Task: estimate the optB88-vdW//r²SCAN+rVV10 result for the reaction MoO2Cl2 → MoO2Cl* + Cl* at a full inhibitor layer of aniline (bound by aniline → C6H6N* + H*; 1.7 per nm²) on HfO2 (amorphous, bare surface) (in-plane cell area 1.19 nm²) (remark: not checked against measurements; in the adsorbed product the ligand only bridges to the surface; one patch of a glass that a learned potential made).
Answer: reaction energy to the adsorbed products, relative to the separated reactants -1.10 eV

Q: What does HSE06-D3(BJ)//r²SCAN+rVV10 give for the reaction O-H* + Y(MeCp)3 → O-Y(MeCp)2* + MeCpH (Y(MeCp)3 = tris(methylcyclopentadienyl)yttrium) on amorphous SiO2 surface with an OH density of 4.1 nm⁻² (in-plane cell area 1.45 nm²) (remark: not checked against measurements; one patch of a glass that a learned potential made; the slab has a lower form)?
A: The reaction energy to the adsorbed products, relative to the separated reactants is -1.79 eV, the reaction energy to the fully separated products, referenced to the separated reactants is -0.91 eV, the overall energy change from isolated reactants to isolated products (with annealing of the surface) is -1.40 eV and the reaction energy for desorption of the gaseous product is 0.88 eV.

Q: What does rev-vdW-DF2//r²SCAN+rVV10 give for the reaction LaCp3 → C15H14La* + H* (by C-H scission, on the surface's metal atoms; LaCp3 = tris(cyclopentadienyl)lanthanum) on clean (100) surface of TiN (in-plane cell area 1.16 nm²) (remark: not checked against measurements)?
A: The reaction energy to the adsorbed products, relative to the separated reactants is -0.83 eV.

Task: estimate the rev-vdW-DF2//r²SCAN+rVV10 result for the reaction Hf(NMe2)4 → C8H23HfN4* + H* (by C-H scission; Hf(NMe2)4 = tetrakis(dimethylamido)hafnium) at a full inhibitor layer of aniline (bound by aniline → C6H6N* + ½ H2; 3.3 per nm²) on clean (10-10) facet of Ru (in-plane cell area 0.92 nm²) (remark: not checked against measurements; its electronic state is in doubt; r2SCAN+rVV10's magnetism here may be an artefact; the inhibitors move aside, over an unknown barrier).
Answer: reaction energy to the adsorbed products, relative to the separated reactants 0.08 eV

Q: What does RPBE//r²SCAN+rVV10 give for the reaction C2H5S* + H2 → EtSH + H* at a full inhibitor layer of ethanethiol (bound by EtSH → C2H5S* + ½ H2; 6.1 per nm²) on bare W(110) (1.48 nm² cell) (remark: r2SCAN+rVV10 missed its lab check on layers' densities and losses)?
A: The reaction energy to the fully separated products, referenced to the separated reactants is 0.37 eV.